Simulation summary

We ran r2SCAN on HSE06 geometries on La on Al's site next to interstitial Cu in α-Al2O3 [R-3c] (charge 0, spin 1/2, about C1 symmetry, nucleus: Cu with 3 O at 1.95 to 2.00 Å and 1 Al at 2.17 Å, part of the defect and with the most spin) (remark: transition-metal guests' couplings missed their lab check; this charge is never the stable one) and found that its ⁶³Cu isotropic hyperfine constant is 3060 MHz and its anisotropic part (A∥ − A_iso)/2 of the ⁶³Cu hyperfine interaction is 56.9 MHz.